DFT results

Formula & Symmetry & Case & Functional & Remark & Result \\
\hline
free pair of neutral germanium and mercury atoms & - & lowest electronic state found, relative to the separated-atom limit & scalar-relativistic MP2 & not checked against measurements & E_int at R = 0.9 Å 341.4 eV; E_int at R = 1 Å 215.0 eV; E_int at R = 1.1 Å 134.5 eV; E_int at R = 1.2 Å 84.58 eV; E_int at R = 1.3 Å 53.54 eV; E_int at R = 1.4 Å 34.00 eV \\
cubic IrAl & Pm3̄m, cubic & aluminum interstitial, near-⟨110⟩ Al-Ir split interstitial on the Ir site & r2SCAN & - & point-defect relaxation volume from a 108-site supercell calculation 27.5 Å³; Bader charge of the Al interstitial 2.06 e \\
SiO₂ (amorphous, free surface OH: 1.4 nm⁻²) & - & etch step (*O)2SiF2 + HF(g) + HF(g) → (*O)SiF3 + *OH + HF(g) (HF breaking the Si-O back bond, with a second HF as the proton's relay; once the site has reacted with 1 HF), at the silicon atom that originally has 1.58 and 1.58 Å Si-F bonds and 1.59 and 1.60 Å Si-O bonds, losing the 1.60 Å bond, 1.45 nm² per cell & r2SCAN+rVV10 & one patch of a glass that a learned potential made; one site of one small amorphous model; the surface is metastable, as it has a lower form & lower bound on the imaginary frequency of the transition state 675 cm⁻¹ \\
aqueous cleavage of the B-N bond of B(OH)2-NHB(NH2)2 (a cluster model of boron nitride) by acid hydrolysis with H3O⁺ & - & 3 added explicit waters, c(etchant) = 1 mol/L, along the associative path & ωB97M-V/C-PCM//B3LYP-D4 & this method missed its lab check; the change with temperature is unreliable & log10 of the per-bond transition state theory rate in s⁻¹ at 80 °C in 1 M etchant 6.4; log10 of the per-bond transition state theory rate in s⁻¹ at 160 °C in 1 M etchant 5.8 \\
orthorhombic Ni₂Si & Pnma, orthorhombic & oxygen in an interstitial position, p(O₂) = 1 bar, compound formation neglected & r2SCAN+rVV10 on rescaled r2SCAN geometries & not checked against measurements & log₁₀ c_eq (dissolved O atoms per host atom, T = 100 °C) -4.8; log₁₀ c_eq (dissolved O atoms per host atom, T = 400 °C) -4.8; log₁₀ c_eq (dissolved O atoms per host atom, T = 800 °C) -4.7 \\
free-standing defect-free H-phase WSe₂ monolayer with one Ti adatom, at 6% biaxial tensile strain & - & - & HSE06+rVV10 on r2SCAN+rVV10 geometries & not checked against measurements; may not be converged; the highest hop lies on one face, not in the crossing; assumes that the spin changes freely & E_b for penetration through the sheet, from the most stable site 3.32 eV \\
wurtzite-type AlN with boron substituted on 8.33% of the cation sites & - & (0001) thin film under +1% biaxial strain, one quasirandom Al₄₄B₄N₄₈ supercell & r2SCAN & the same calculation in r2SCAN+rVV10 missed its lab check & thickness-mode electromechanical coupling coefficient kt² 7.2 % \\
amorphous In-Ga-Zn oxide (In:Ga:Zn = 10:1:1) & - & O atom (bonded to 3 In and 1 Ga; 3.21 Å from the defect) at interstitial H (charge -1; as H on metal; nearest metals In at 1.8 Å, In at 1.9 Å, Ga at 3.1 Å, Ga at 3.3 Å and In at 3.3 Å) & r2SCAN & such values missed their lab check; a learned potential made the glass; usually not the lowest form at this charge; includes a lasting rearrangement of the glass; the sign means little, as η is near 1 & C_Q(¹⁷O) -2.43 MHz; electric field gradient asymmetry parameter 0.95 \\
one O2 molecule on free-standing monolayer h-BN with a four-atom hole (one N and its three neighbours) whose 6 rim atoms are replaced by O & - & - & HSE06-D3(BJ) on r2SCAN+rVV10 geometries & r2SCAN+rVV10 missed its lab check on the few such cases measured & physisorption energy E_phys (negative if exothermic) -0.089 eV \\
a-Al₂O₃ (7.2 OH/nm²) & - & bis(ethylcyclopentadienyl)ruthenium adsorbed, surface cell area 1.11 nm² & r2SCAN+rVV10 & includes a surface proton's move; one patch of a glass that a learned potential made; the slab has a lower form & minimum interatomic distance between Ru of the adsorbed molecule and H of the substrate surface 2.82 angstrom; net molecular charge in the adsorbed state (Bader partitioning) 0.03 e \\
hexagonal V₂AlC & P6₃/mmc, hexagonal & silicon diffusing by the vacancy mechanism, substituting for Al, as a complex with a vacant Al site & r2SCAN & - & Si magnetic moment in the lowest-energy configuration 0.0 Bohr magnetons; defect relaxation volume in the ground state -4.8 Å³; shortest Si-V distance in the lowest-energy state 2.64 angstrom; shortest Si-Al distance in the lowest-energy state 2.81 angstrom \\
Cl/Si₀.₅Ge₀.₅(100)-(2×1) at a coverage of one Cl on each dimer atom & - & etch step Cl2(g) → Cl (on the site's neighbour Ge and the site's own Ge) + Cl (on the site's own Ge), with the surface's Ge-Ge parted (the first reaction of Cl2 near the Ge-Si back bond of (*Ge)(*Si)GeCl2; once the site has reacted with 1 Cl2), at a site with one Ge that starts bonded to Cl at 2.18, Cl at 2.27, Si at 2.44 and Ge at 2.52 Å, 1.22 nm² cell & transition-state theory on RPBE//r2SCAN+rVV10 & r2SCAN+rVV10 missed its lab check on barriers; another bond may react more easily; includes the strain of a crowded layer; one random arrangement of the alloy & log base 10 of the number of barrier crossings per second per open site from the gas at 25 °C and 1 Torr -20.5; log base 10 of the number of barrier crossings per second per open site from the gas at 250 °C and 1 Torr -10.7; log base 10 of the number of barrier crossings per second per open site from the gas at 600 °C and 1 Torr -5.3 \\
clean TiN(100) & - & C atom (bonded to 3 H and N; one of 6 alike) of intact adsorbed HfCp(NMe2)3, coverage 0.86 × 10¹⁴ cm⁻² & r2SCAN ΔSCF on r2SCAN+rVV10 geometries & its lab check passed, but had no case like this; the hole is probably overscreened in this small cell & carbon 1s electron binding energy below the Fermi level after calibration against a single experimental peak 286.35 eV \\
amorphous SiBCN with 8% H (modelled as Si28B24N54C8H10) & - & reaction Si-C + H2 → Si-H + H-C of one molecule with one Si-C bond, at one 1.9 Å bond picked as typical, with the attacked Si bonded to 3 N and 1 C, and the leaving C to 2 B and 2 Si at angles of 99°, 107° and 119° to the bond, in the product & r2SCAN+rVV10 & the glass is a bond-switching model & partial charge of the attacked silicon from Bader analysis 3.00 e; q_Bader(leaving C) -2.07 e; partial charge (Bader) on the attacking H of the molecule -0.68 e; Bader charge of the transferred hydrogen 0.06 e \\
HfCp(NMe2)3 adsorbed on diamond(100)-(2×1), with one H on each dimer atom & - & coverage 0.99 per nm², intact & HSE06-D3//r2SCAN+rVV10 & not checked against measurements & adsorption energy (negative if bound) -0.78 eV \\
amorphous In-Ga-Zn oxide (In:Ga:Zn = 3:1:2) & - & O atom (of a hydroxyl; neighbours In at 2.11 Å (which has 5 O), In at 2.14 Å (6 O); H at 0.988 Å; 0.99 Å from the defect) at interstitial H (charge +1; as a hydroxyl; nearest metals In at 2.4 Å, In at 2.6 Å, In at 2.8 Å, In at 2.9 Å and In at 3.4 Å) & LAK ΔSCF on r2SCAN geometries & a learned potential made the glass; without the cell's charged background, about 0.2 eV higher per unit of positive charge & O 1s core-level binding energy shift relative to the O average in the defect-free film 1.23 eV \\
tetragonal Ta₂Si & I4/mcm, tetragonal & tantalum interstitial & PBEsol & not checked against measurements; its lowest form is Ta on Si's site plus Si interstitial & effective defect formation energy in the stoichiometric compound at 300 °C 7.12 eV; binding energy E_b for Ta on Si's site and Si interstitial (isolated defects minus complex) 1.32 eV \\
amorphous indium gallium zinc oxide with an atomic ratio of In:Ga:Zn = 5:1:3 & - & O atom (bonded to 2 In, 1 Ga and 1 Zn at 1.95 to 2.32 Å), defect-free, melt-quenched sample 1 & r2SCAN with semicore states & such values missed their lab check; a learned potential made the glass & C_Q(¹⁷O) 1.34 MHz \\
amorphous indium gallium zinc oxide with an atomic ratio of In:Ga:Zn = 2:1:1 & - & O atom (bonded to 3 In and 1 Ga; 2.74 Å from the defect) at interstitial H (charge -1; as a hydroxyl; nearest metals Zn at 2.3 Å, In at 2.6 Å, In at 2.7 Å, In at 3.0 Å and In at 3.0 Å) & LAK on r2SCAN geometries & such values missed their lab check; a learned potential made the glass; it may ionize in a larger cell; metals trap two of the electrons, and in HSE06 such forms are almost never as stable as charge +1 & C_Q(¹⁷O) 1.21 MHz \\
RuCp2 adsorbed on β-Si3N4(0001) with 6.0 F and 6.0 NH per nm² & - & intact molecule, surface coverage 0.67 nm^-2 & HSE06-D3//r2SCAN+rVV10 & not checked against measurements & adsorption energy (negative if bound) -0.57 eV \\
neutral aqueous hydrolysis of the Si-O bond in the HSQ model cluster SiH₂(OSiH₃)-OSiH₃ & - & neat H₂O, associative path, 3 added explicit H₂O & ωB97M-V/SMD//B3LYP-D4 & this method missed its lab check; the change with temperature is unreliable & Δ‡G at 80 °C (greatest increase from the reactants or any preceding local minimum) 85.7 kJ/mol; log10 of the reaction rate per bond in 1/s from the Eyring equation for pure water at 80 °C 0.2; Δ‡G at 160 °C (greatest increase from the reactants or any preceding local minimum) 99.8 kJ/mol; log10 of the reaction rate per bond in 1/s from the Eyring equation for pure water at 160 °C 0.9 \\
the gas-phase reaction MgEt2 + H2O → MgEt(OH) + C2H6 & - & - & ωB97M-V//PBE0-D3(BJ) & not checked against measurements & heat of reaction at 298 K (ΔH, negative if exothermic) -153.6 kJ/mol; Gibbs free energy of reaction at 298 K and 1 bar -157 kJ/mol; Gibbs free energy of reaction at 500 K and 1 bar -159 kJ/mol; Gibbs free energy of reaction at 700 K and 1 bar -160 kJ/mol \\
ordinary bond between two As atoms in the near-interface region of Al₂O₃ on (001)-oriented, As-terminated GaAs & - & 1.0 Å into the GaAs from interface 1, the upper As-terminated (001) face of GaAs against Al2O3, total charge 0, reaction: As-As + H2O → As-OH + H-As & r2SCAN & one path at one site in one model; an end point may not be fully relaxed; not checked against measurements & ΔE_rxn 1.26 eV \\
clean ruthenium (0001) surface & - & (2,4-dimethylpentadienyl)(ethylcyclopentadienyl)ruthenium adsorbed on a full inhibitor layer of butanal (bound by butanal → C4H7O* + ½ H2; 3.8 per nm²), less one molecule per cell,, surface cell area 1.57 nm² & r2SCAN+rVV10 & not checked against measurements & molecular adsorption energy (negative if bound) -0.75 eV \\